When VNi12Ge3 (P4/mmm) is calculated with r2SCAN meta-GGA, the bulk modulus B0 is 220 GPa.